{"formula": "MgCr2F12", "sg": "P-1", "xc": "DFT-HSE06", "calculated minimum direct band gap [eV]": 2.83}
{"formula": "cesium gadolinium oxide (Cs3GdO3)", "sg": "C2/m", "xc": "r²SCAN+rVV10", "calculated minimum direct band gap [eV]": 2.56}